Simulation summary

crystal, symmetry, system, method, remark, result
gaseous [Au(triaz)]2, -, "triaz: 1,3-diisopropyltriazenido", PBE0-D3(BJ), -, dipole moment 0.12 D; HOMO energy -5.72 eV; computed HOMO-LUMO gap 4.61 eV; zero-point energy 1079.7 kJ/mol; standard entropy at 298 K 728 J/(mol K); harmonic wavenumber of the strongest infrared band 1543 cm-1
the second transition state in the aqueous cleavage of the V-O bond of VO(OH)2-OVO(OH)2 (a cluster model of V2O5) by HF, -, "3 further explicit waters, etchant at 1 mol/L, a path on which the metal first binds the new group; at this point: V-O breaks", B3LYP-D4/C-PCM, -, V-O distance (bond to the leaving group) 2.612 Å; magnitude of the imaginary frequency 67 cm-1
gas-phase reaction Al(C2H5)2F → AlH(C2H5)F + C2H4, -, -, r²SCAN+rVV10//PBE0-D3(BJ), the same calculation in ωB97M-V missed its lab check on main-group barriers; the saddle lies below the separated products, activation enthalpy at 298 K (one step) 122.2 kJ/mol
"Si(100)-(2×1), with one H on each dimer atom", -, "surface Si atom (bonded to 3 Si, and to Si of the adsorbate; level with the adsorbate-free surface's top heavy atom) beside the adsorbed product of the step Si-H* + Si(OEt)4 → Si-Si(OEt)3* + EtOH, coverage 0.85 per nm²", r²SCAN ΔSCF on r²SCAN+rVV10 geometries, "its lab check passed, but had no case like this; the product may have lower forms", "core-level Si 2p3/2 binding energy (from the vacuum level of the adsorbate-free surface, calibrated to one measured line) 103.86 eV; core-level Si 2p3/2 binding-energy shift (relative to the substrate's own line) 0.01 eV; initial-state part of the Si 2p3/2 shift (relative to the substrate's own line) -0.13 eV; final-state (screening) part of the Si 2p3/2 shift (relative to the substrate's own line) 0.14 eV"
otherwise adsorbate-free Si0.75Ge0.25(001)-2×1, -, "reaction H* + H* → H2(g) (recombinative desorption) at neighbouring atoms of two dimers in one row (Si-H and Si-H), surface supercell of 2.41 nm²", HSE06-D3(BJ)//r²SCAN+rVV10, not checked against measurements; one random arrangement of the alloy, "reaction energy (to the separated products) 1.71 eV; reaction energy (to the adsorbed products, before desorption) 1.61 eV; desorption energy of the gaseous product 0.10 eV"
amorphous ternary oxide containing indium and gallium in a mole ratio of 1 to 1, -, "Ga atom (bonded to 4 O; 3.97 Å from the defect) at interstitial H (charge +1; as a hydroxyl; nearest metals Ga at 2.3 Å, Ga at 2.3 Å, Ga at 2.5 Å, Ga at 2.9 Å and In at 3.2 Å)", r2SCAN, "not checked against measurements; a learned potential made the glass; without the cell's charged background, about 0.2 eV higher per unit of positive charge; with the core hole its sign may differ", initial-state Ga 1s binding-energy shift (relative to its element's mean in the defect-free film) -0.18 eV; initial-state Ga 1s binding-energy shift (relative to the same atom without the defect) -0.08 eV
the gas-phase dissociation AlF2Br → AlFBr + F, -, -, B2GP-PLYP-D3(BJ)//ωB97X-D3(BJ), not checked against measurements, bond dissociation energy at 0 K 6.53 eV
interstitial F at the Σ5 (310)[001] symmetric tilt grain boundary in CsCl-type NiAl, -, one solute atom per 0.78 nm², PBEsol, not checked against measurements, Rice-Wang change in the work of separation per solute atom (negative if embrittling) (solute at its most stable site on either fracture surface) -2.54 eV
monoclinic hafnium dioxide, #14, "C dopant on an O site next to a F dopant on an O site, charge +2, spin 1/2, on the O site with 3 Hf at a mean 2.08 Å and the O site with 3 Hf at a mean 2.08 Å, about C1 symmetry, nucleus: O with 1 C at 1.45 Å and 3 Hf at 2.20 to 2.21 Å, 1.45 Å from the atom with the most spin", r²SCAN on HSE06 geometries, in a test radical the isotropic part was over 25% off the all-electron value, isotropic ¹⁷O hyperfine coupling a -22.3 MHz; axial ¹⁷O hyperfine coupling b (A∥ = a + 2b) -11.9 MHz
TiO2 in the rutile structure with V on 2 of the Ti sites and N on 2 of the O sites in 8 formula units, -, "most stable configuration found, fully relaxed cell, P1 symmetry, parent rutile axes a ≤ b, monodomain response at 0 K and fixed strain", LDA, "the same calculation in r2SCAN+rVV10 missed its lab check; the cell is polar, so this may be a frozen ferroelectric's response; undoped rutile TiO2 comes out much too soft", lowest principal static permittivity 66.8; middle principal static permittivity 75.6; highest principal static permittivity 96.0
"hydrogen-passivated silicon (001) 2×1 surface with one Ga neighbour in the top layer, at the nearest equivalent site not bonded to the reaction site", -, "reaction H* + H* → H2(g) (recombinative desorption) at neighbouring atoms of two dimers in one row (Si-H and Si-H), Ga with no H attached, in-plane cell area 2.36 nm2", RPBE//r²SCAN+rVV10, r2SCAN+rVV10 missed its lab check on barriers, "activation barrier 2.10 eV; reverse barrier (from the adsorbed products) 0.01 eV; overall barrier (largest rise from any state to a later one, desorption included) 2.10 eV"
MoOBr2 adsorbed on Si-terminated tetragonal MoSi2(112), -, -, r²SCAN+rVV10//rev-vdW-DF2, "the same calculation in rev-vdW-DF2 missed its lab check on binding energies; some starts fell apart, so it may be short-lived", harmonic free energy of adsorption at 10 Pa (200 °C) -2.99 eV; harmonic free energy of adsorption at 10 Pa (300 °C) -2.69 eV; harmonic free energy of adsorption at 10 Pa (400 °C) -2.39 eV
OH-terminated a-InGaZnO4 with 1.7 HF/nm² adsorbed (rearranged structure), -, cell area 1.16 nm², r²SCAN+rVV10, "a rebuilt layer, which a real surface needn't reach; one patch of a glass that a learned potential made", "mean Bader charge before the modification (surface O bonded to 1 H of the added atoms) -1.27 e; mean Bader charge after the modification (surface O bonded to 1 H of the added atoms) -1.27 e; mean length of the intact back bonds to Ga, Zn before the modification (surface O bonded to 1 H of the added atoms) 1.870 Å; mean length of the intact back bonds to Ga, Zn after the modification (surface O bonded to 1 H of the added atoms) 2.027 Å"
N_O in amorphous In-Ga-Zn-O (In:Ga:Zn = 1:4:1), -, "at an O site with original Ga–O bond lengths of 1.83, 1.87 and 1.97 Å, EF at the CBM, referenced to ½N2 and ½O2", r2SCAN, "a learned potential made the glass; not checked against measurements, and a related check on crystals missed; one site in one model", formation energy (charge +1) 6.02 eV; formation energy (charge -1) 3.80 eV
"amorphous multicomponent oxide with In, Ga and Zn cations in a mole ratio of 3:1:1", -, "In atom (bonded to 5 O; 3.89 Å from the defect) at an O vacancy (charge 0; the missing O was bonded to 2 In and 1 Ga; nearest metals Ga at 1.6 Å, In at 1.9 Å, In at 2.6 Å, In at 3.5 Å and In at 3.7 Å)", r2SCAN, not checked against measurements; a learned potential made the glass; it may ionize in a larger cell; with the core hole its sign may differ, initial-state In 1s binding-energy shift (relative to its element's mean in the defect-free film) -0.23 eV; initial-state In 1s binding-energy shift (relative to the same atom without the defect) -0.04 eV
carbon, #227, "under uniaxial tension along [100], all other stress components relaxed", r2SCAN, -, Young's modulus (at small strain) 1093 GPa